Simulation summary

According to r²SCAN, indium incorporated on the palladium sublattice (site 2 of 3) in tetragonal La<sub>2</sub>Pd<sub>4</sub>Al<sub>3</sub>Si (P-4m2, tetragonal) (1 in every 16 substituted) has a density of states within about 0.4 eV of the Fermi level of 0.571 states/eV per atom.

According to r²SCAN, indium incorporated on the tin sublattice in hexagonal PtSn (1 in every 16 substituted) has a density of states within about 0.4 eV of the Fermi level of 0.358 states/eV per atom.

According to r²SCAN+rVV10, a neutral iridium-site vacancy in tetragonal FeIr<sub>4</sub>Al<sub>3</sub> (P4/mmm, tetragonal) (periodic cell with 32 atoms) has a density of states within about 0.4 eV of the Fermi level of 0.241 states/eV per atom, a spin polarisation near the Fermi level of -0.14 %, a net spin moment of the cell of 17.22 μB and a largest spin moment on one atom of 3.463 μB.

According to r²SCAN+SOC, a neutral Sn-on-Sr antisite in SrCu2SnSb2 (P-3m1) (24-atom cell) (remark: doubtful) has a density of states within about 0.4 eV of the Fermi level of 0.229 states/eV per atom.